Computed values

r2SCAN+D3(BJ) predicts that TiSnPtS6 (P3m1) (on the lattice of HfSnPtS6) has a mean NN distance of 2.475 Å and an average distance from the Ti site to its 6 nearest neighbors of 2.468 Å.
GGA-PBEsol gives Mg<sub>3</sub>ZnGa<sub>2</sub>Al<sub>3</sub> intermetallic (P-62m, No. 189) an average DOS within approximately ±0.2 eV of the Fermi level of 0.321 states/eV per atom.
HSE06+D3(BJ) gives BiAsSe2Te (P21/m) (at 3 GPa) a mean atomic volume of 24.7 Å3/atom.
GGA-PBEsol predicts that Cu3Al5 (Amm2) has an electrical resistivity at 300 K of 8.4 μΩ-cm.
r²SCAN gives the copper gallium aluminum oxide Cu<sub>2</sub>GaAlO<sub>4</sub> (Pmma, No. 51) a lowest zone-center optical phonon frequency (negative if imaginary) of 62.75 1/cm.
MACE-MPA-0 (machine-learned potential) predicts that the potassium tantalum niobium oxide K<sub>2</sub>TaNbO<sub>6</sub> (Imm2, No. 44) (-2% biaxial strain in the (010) plane) has a mean atomic volume of 13.0 Å3/atom.
optPBE-vdW predicts that ordered RuSi<sub>0.5</sub>Ge<sub>1.5</sub> (P3m1, No. 156) (on the lattice of Sn2SiGe3) (remark: doubtful: a control may not isolate what it is meant to, or may not be quite as described) has an average DOS within approximately ±0.2 eV of the Fermi level of 0.740 states/eV per atom.
r²SCAN gives Zr<sub>2</sub>Ni<sub>2</sub>Sn intermetallic (Cmmm, No. 65) (+1.5% biaxial strain in the (010) plane, other dimensions held) a lowest zone-center optical phonon frequency (negative if imaginary) of 86.36 1/cm.
r²SCAN predicts that the cesium rubidium thallium chloride Cs<sub>2</sub>RbTlCl<sub>4</sub> (I4/mmm, No. 139) (-1% uniaxial strain along [001]) has a mean atomic volume of 38.7 Å3/atom.
LDA gives LiPdAu<sub>6</sub> intermetallic (I4/mmm, No. 139) an average DOS within approximately ±0.2 eV of the Fermi level of 0.340 states/eV per atom.
HSE06 gives Bi<sub>3</sub>PS<sub>2</sub> (Immm, No. 71) a lowest zone-center optical phonon frequency (negative if imaginary) of -47.95 1/cm.
HSE06 predicts that the sodium lanthanum bismuth selenide Na<sub>2</sub>LaBiSe<sub>4</sub> (P2/m, No. 10) has a D<sub>calc</sub> of 5.301 g/cm3, a mean NN distance of 2.989 Å, a cell length a of 7.433 Å, a b of 4.282 Å, a c of 7.407 Å and a β angle of the conventional unit cell of 109.4 °.